compound & symmetry & system & theory & remark & E$_{f}$ [eV] \\
\hline
ReO3-type AlF$_{3}$ & - & neutral F self-interstitial, 32-atom cell, F-rich & DFT (r2SCAN) & doubtful: it includes the strain energy of another functional's geometry & 1.68 \\
Pt$_{8}$Ge$_{3}$Si$_{5}$ & Cm, #8 & neutral Ge antisite on the Pt site (site 5 of 6), 32-atom cell, from the pure elements & PET-OMAD-S (machine-learned potential) & - & 2.60 \\